| compound | symmetry | case | method | remark | result |
|---|---|---|---|---|---|
| indium gallium zinc oxide | R3m, rhombohedral | phosphorus dopant on an indium site, ordered structure, charge state +2, phonon-carrier scattering neglected, defect concentration 1×10²⁰ cm⁻³, directionally averaged | PBEsol (partly with r²SCAN force constants) + T-matrix and Boltzmann transport | the same calculation in r2SCAN missed its lab check on dopants that give free carriers; the defect's scattering is probably a little low; the real, disordered material conducts heat much less well | kL (T = 200 K) 30.1 W m⁻¹ K⁻¹; kL (T = 400 K) 13.8 W m⁻¹ K⁻¹; kL (T = 600 K) 9.01 W m⁻¹ K⁻¹ |
| rutile stannic oxide | P4_2/mnm, tetragonal | interstitial boron (B_i) diffusion, path: the lowest for long-range travel along one line, charge +3 | r2SCAN | not checked against measurements | diffusion barrier at -1.5% volume change under isotropic (hydrostatic) strain 1.000 eV; diffusion barrier at +1.5% volume change under isotropic (hydrostatic) strain 0.955 eV; diffusion barrier at -2% equibiaxial strain in the (001) plane 1.092 eV; diffusion barrier at +2% equibiaxial strain in the (001) plane 0.819 eV; lowest migration barrier over all orientations with uniaxial stress along [100] giving -1% strain 0.956 eV; lowest migration barrier over all orientations with uniaxial stress along [100] giving +1% strain 0.928 eV |
| formation of the LaBr2⁻ product ion from gas-phase LaBr2(NH2)⁻ by NH2 loss | - | - | ωB97M-V//ωB97X-D3(BJ) | not checked against measurements | ΔE_diss(0 K) 3.91 eV |
| the second transition state in the aqueous cleavage of the In-N bond of [In(OH)3-NH2]⁻ (a cluster model of InN in an alkali) by HF with H3O⁺ | - | 3 further explicit waters, etchant at 1 mol/L, its parts already together, a path on which the metal first binds the new group; at this point: In-N breaks | ωB97M-V/SMD//B3LYP-D4 | - | WBI of the In–N bond to the leaving group 0.08; intrinsic atomic orbital partial charge on the central indium atom 1.61 e; partial charge on the leaving nitrogen from intrinsic atomic orbital analysis -0.84 e |
| thermal ALD of Rh on Rh(211) from [RhCl(CO)2]2, then O3 | - | doses: 10 Pa for 2 s then 100 Pa for 10 s, with 5 s purges | a mean-field microkinetic model on r²SCAN+rVV10//rev-vdW-DF2 (worse than guessing on published processes) | this model missed its lab check; every site acts as a step edge in the model; the model has no sink for the precursor's carbon, so any that stays limits growth; no sign that the precursor is stable; saturation is unsure, as dense layers rebuild the surface; the slab's lower magnetic state isn't used; near this end, growth may be false, as it's under a layer whose volatility is assumed | upper temperature limit of the ALD window (scanned from 50 to 400 °C) 250 °C |
| AlP | F-43m | Frank partial of interstitial type, Burgers vector 1/3⟨111⟩, line along ⟨110⟩, fault plane (111), lowest core structure found, dipole array with cores 19 Å apart | HSE06 on r²SCAN geometries | this method missed its lab check | E_HOMO − E_VBM(bulk) over both dislocation cores, with bulk Eg = 2.28 eV 1.25 eV; lowest unoccupied level relative to the bulk VBM (over both cores, bulk band gap 2.28 eV) 1.75 eV |
| pair of neutral Al and S atoms in vacuum | - | most stable electronic state found within the spin-unrestricted approach | scalar-relativistic r²SCAN | spin-contaminated, so the true ground state's may differ | twice the total spin projection (2S_z) at 0.3 Å 1 |
| electron-impact ion-pair formation from gas-phase CBr2I giving CBrI⁺ and Br⁻ | - | - | B2GP-PLYP-D3(BJ)//ωB97X-D3(BJ) | not checked against measurements | thermochemical threshold Eth(0 K) 7.52 eV |
| HZO | Pc, monoclinic | platinum dopant on a hafnium site, μ_tot(q = -2) = 0 μB, μ_tot(q = -3) = 1 μB, q = -3 in a metastable atomic configuration | r2SCAN | one charge is never the lowest (negative U); the host also self-traps holes; from an extrapolated curve; such barriers missed their lab check, and real ones can be far lower | Marcus activation energy for hole capture by the defect in charge state -3 1.51 eV |
| bare Ru(0001) | - | Cl atom (bonded to Ta) of intact adsorbed TaCl5, coverage 0.99 per nm² | r²SCAN ΔSCF on r²SCAN+rVV10 geometries | not checked against measurements | initial-state part of the Cl 2p3/2 shift (relative to Cl bonded to Ta in gaseous TaCl5, 2.27 Å from its heavy neighbour, after adding the adsorbate-free surface's work function) -1.47 eV |
| non-crystalline In–Ga–Zn oxide with [In]:[Ga]:[Zn] = 1:3:6 | - | O atom (bonded to 3 Ga; 2.95 Å from the defect) at interstitial H (charge +1; as a hydroxyl; nearest metals Zn at 2.4 Å, Ga at 2.5 Å, Zn at 2.6 Å, Zn at 2.8 Å and Zn at 2.9 Å) | r2SCAN | not checked against measurements; a learned potential made the glass; without the cell's charged background, about 0.2 eV higher per unit of positive charge; with the core hole its sign may differ | initial-state contribution to the O 1s binding energy shift from the average over O atoms in the defect-free film 0.63 eV; change in the atom's initial-state O 1s binding energy on introducing the defect -0.01 eV |
| gaseous WO2Cl2 | - | name: dichlorodioxotungsten | B2GP-PLYP-D3(BJ)//ωB97X-D3(BJ) | not checked against measurements; spin-contaminated | first vertical ionization energy 12.15 eV |
| quartz (silicon dioxide) | P3_221, trigonal | sulfur dopant on an oxygen site, net magnetization 0 μB (q = +2), 1 μB (q = +1) | HSE06 | it has rearranged away from the named sites; the same atoms are lower as another defect; such energies were too low in their lab check | photon energy of vertical emission on electron capture at charge +2, if radiative 4.09 eV; vertical excitation energy from the VBM to the defect level, initial charge state +2 3.73 eV |
| Pca2₁ ZrO2 with 12.5% Gd on cation sites, compensated by vacancies on 3.12% of O sites | - | relaxed lattice parameters and positions (zero stress), one Zr28Gd4O62 SQS, no configurational averaging | HSE06 on r²SCAN+rVV10 geometries | not checked against measurements; a more distorted form of the stress-free polar phase is lower; 4f levels left out | calculated band-gap energy (counting any defect levels) 5.0 eV |
| OH⁺ formation by elimination of neutral ScO from gas-phase ScO(OH)⁺ | - | - | ωB97M-V//ωB97X-D3(BJ) | not checked against measurements | ΔE_diss(0 K) 9.04 eV |
| the gas-phase dissociative ionization e⁻ + W(CO)4(CNMe) → W(CO)4⁺ + CNMe + 2 e⁻ | - | CNMe: methyl isocyanide | r²SCAN-D4//ωB97X-D3(BJ) | not checked against measurements | thermochemical threshold Eth(0 K) 10.64 eV |
| O vacancy in amorphous In–Zn–O with a cation ratio In:Zn of 1:1 | - | sample #2, 162 atoms | HSE06 + transition-state theory with r²SCAN prefactors | a learned potential made the glass; not checked against measurements | log₁₀(D / cm² s⁻¹) at 100 °C for EF = E_CBM, including trapping at q = 0 -20.3; log₁₀(D / cm² s⁻¹) at 200 °C for EF = E_CBM, including trapping at q = 0 -16.6; log₁₀(D / cm² s⁻¹) at 300 °C for EF = E_CBM, including trapping at q = 0 -14.2; log₁₀(D / cm² s⁻¹) at 400 °C for EF = E_CBM, including trapping at q = 0 -12.4 |
| SiHCl(a) → SiCl(a) + H(a) on CoSi(100)-Co/Si | - | - | r²SCAN+rVV10//rev-vdW-DF2 | the same calculation in rev-vdW-DF2 missed its lab check; the slab's lower magnetic state isn't used | energy barrier for the surface reaction from the adsorbed initial state 0.22 eV |
| the reaction cyclo[C(CHCH3)CHCHCHCH]* → cyclo[C(CHCH2)CHCHCHCH]* + H* on Al/Co-terminated CoAl(110) | - | - | harmonic transition-state theory on optB88-vdW//rev-vdW-DF2 | the same calculation in rev-vdW-DF2 missed its lab check on barriers | log10 k_fwd (s⁻¹) at 200 °C 9.3; log10 k_fwd (s⁻¹) at 300 °C 9.8; log10 k_fwd (s⁻¹) at 400 °C 10.2; log10 of the site-normalized backward rate constant in s⁻¹ at unit coverages, 300 °C 5.3; log10 of the reactive sticking coefficient at 300 °C 0.0 |
| aqueous cleavage of the Si-H bond of Si(NH2)3-H (a cluster model of hydrogen-rich nitride or polysilazane) by OH⁻ | - | 3 additional explicit water molecules, 1 M etchant, associative mechanism | DLPNO-CCSD(T)/CBS//B3LYP-D4 plus ωB97M-V/SMD solvation | this method missed its lab check | Gibbs free energy of the reactant complex relative to the separated reactants at 25 °C 32.6 kJ mol⁻¹; Gibbs energy of activation for TS1 measured from the separated reactants (Si-O formation and H transfer, 25 °C) 67.9 kJ mol⁻¹; Gibbs free energy of the first intermediate (adduct) relative to the separated reactants at 25 °C 28.2 kJ mol⁻¹; ΔG_TS2 relative to the free reactants (Si-H breaking, T = 25 °C) 62.0 kJ mol⁻¹; relative Gibbs energy ΔG of INT2 (bond cleaved, incoming group bound to the central atom, 25 °C, separated reactants as zero) 29.3 kJ mol⁻¹; ΔG(TS3, H transfer) vs. separated reactants at 25 °C 27.9 kJ mol⁻¹ |
| MoCp adsorbed on Si-terminated Mo5Si3(110) | - | - | rev-vdW-DF2 | - | nearest-neighbour Mo_ads–Si_surf distance 2.41 Å; d_min(Mo_ads-Mo_surf) 2.95 Å; maximum Mo-C bond length within the adsorbate 2.34 Å; C–C bond length in the adsorbate 1.43 Å |
| pair of neutral O atoms in vacuum | - | lowest electronic state found, relative to the separated-atom limit | scalar-relativistic MP2 | not checked against measurements | E_int at R = 0.07 Å 8411.1 eV; E_int at R = 0.1 Å 5022.1 eV; E_int at R = 0.125 Å 3523.8 eV; E_int at R = 0.15 Å 2581.6 eV; E_int at R = 0.2 Å 1524.0 eV; E_int at R = 0.25 Å 993.9 eV |
| bare Ru(0001) vs. a-SiO2 (4.1 OH/nm²) | - | initial uptake of (tert-butylimido)tris(dimethylamido)tantalum with no inhibitor, P_prec = 10 Pa | transition-state theory on r²SCAN+rVV10 (no better than guessing on published processes) | this method missed its lab check on sticking probabilities; first steps on ideal surfaces, not a film's selectivity; one patch of a glass that a learned potential made; the slab has a lower form; this approach missed its lab check on selectivity; uptake on Ru(0001) may be too high | log10 of the uptake rate ratio of Ru(0001) to SiO2 at 150 °C 0.0; log10 of the uptake rate ratio of Ru(0001) to SiO2 at 250 °C 0.0; log10 of the uptake rate ratio of Ru(0001) to SiO2 at 350 °C 0.1 |
| reactant complex of the gas-phase ligand exchange Ru(dmpd)2 + Al(CH3)3 → Ru(dmpd)(CH3) + Al(dmpd)(CH3)2 | - | singlet; dmpd: 2,4-dimethylpentadienyl | PBE0-D3(BJ)//ωB97X-D3(BJ) | not checked against measurements | enthalpy relative to the separated reactants at 298 K -32.6 kJ mol⁻¹ |
| non-crystalline In–Ga–Zn oxide with [In]:[Ga]:[Zn] = 2:3:1 | - | H atom (neighbours Ga at 1.63 Å (which has 4 O), Zn at 1.70 Å (3 O); nearest O at 2.51 and 2.57 Å) at an O vacancy holding two H (charge 0; as two H on metals; the missing O was bonded to 1 In and 2 Ga; nearest metals Ga at 1.8 Å, In at 2.1 Å, Ga at 2.5 Å, Zn at 3.3 Å and Ga at 3.4 Å) | HSE06 on r²SCAN geometries | such values missed their lab check, which had only other elements; a learned potential made the glass | ²H quadrupolar coupling constant (C_Q) 0.093 MHz; ηQ 0.09 |
| clean TiN(100) | - | WOCl4 adsorbed, surface cell area 1.16 nm², p = 10 Pa | transition-state theory on rev-vdW-DF2//r²SCAN+rVV10 | not checked against measurements | log10 of the fractional coverage of physisorbed or chemisorbed intact molecules in equilibrium with the gas at 250 °C, not counting reactions 0.0 |
| m-zirconium dioxide | - | interstitial gallium (Ga_i) diffusion, path: the lowest for long-range travel along one line, charge +1 | r2SCAN | not checked against measurements | migration energy 2.66 eV |
| EI fragmentation TaCl5(AsH3) + e⁻ → [AsH3]⁺ + TaCl5 + 2e⁻ (gas phase) | - | - | B2GP-PLYP-D3(BJ)//ωB97X-D3(BJ) | not checked against measurements | thermochemical threshold Eth(0 K) 10.31 eV |
| clean gold (111) surface | - | ordered monolayer of the carboxylic acid C9H18O2 (R-COOH → RCOO* + ½ H2, R = octyl) | BEEF-vdW on rev-vdW-DF2 geometries | not checked against measurements; without the herringbone reconstruction; a small difference, which magnifies errors | differential reaction energy per molecule from 3.92 to 4.58 molecules/nm² (negative = favorable) 0.0 eV; differential reaction energy per molecule from 4.58 to 5.49 molecules/nm² (negative = favorable) 1.5 eV |
| gaseous IrCp | - | name: (cyclopentadienyl)iridium | PBE0-D3(BJ)//ωB97X-D3(BJ) | not checked against measurements | first vertical ionization energy 6.58 eV; first adiabatic ionization energy 6.44 eV; E(neutral) − E(anion) with both at the neutral equilibrium geometry 1.02 eV; adiabatic EA 1.11 eV; anion vertical detachment energy 1.20 eV |
| hydrogen interstitial defect in a-Ga-Zn-O, Ga/Zn = 5/1 | - | number of atoms: 174, sample index: 2, Fermi level: CBM, reference: ½H2 | DD-PBE0 | a learned potential made the glass; not checked against measurements | E_f at the most stable site (q = +1) 0.52 eV; minimum formation energy across sites in the -1 charge state, excluding non-hydride configurations at -1 -0.34 eV |
| ScCl3 + HN(CH3)2 → Sc(N(CH3)2)Cl2 + HCl (protonolysis, gas phase) | - | - | collision-limit rate theory on ωB97M-V//ωB97X-D3(BJ) | this method missed its lab check on rates; no saddle was found, and the real rate may be far lower; the pair may be trapped as a complex | log10 of the upper-bound bimolecular rate constant in cm³/(molecule·s) at 100 °C (high-pressure limit) -21.3; log10 of the upper-bound bimolecular rate constant in cm³/(molecule·s) at 200 °C (high-pressure limit) -18.9; log10 of the upper-bound bimolecular rate constant in cm³/(molecule·s) at 300 °C (high-pressure limit) -17.4; log10 of the upper-bound bimolecular rate constant in cm³/(molecule·s) at 400 °C (high-pressure limit) -16.3 |